| Compound | Case | Method | Remark | Result |
|---|---|---|---|---|
| GaCl3 on the Ru(0001) surface covered by one monolayer of H occupying fcc threefold hollows | undissociated, 0.99 molecules/nm² | r2SCAN+rVV10 | - | shortest bond from adsorbate Ga to surface Ru 2.74 Å; largest change in Ga-Cl bond length on adsorption 0.076 Å |
| GaEt3 adsorbed on bare RuAl(110) | undissociated, 1.00 molecules/nm² | rev-vdW-DF2 | partly dissociated, with a bond stretched by over 18%; at best metastable, as a reacted form is lower in r2SCAN+rVV10 | shortest bond from adsorbate Ga to surface Ru 2.56 Å |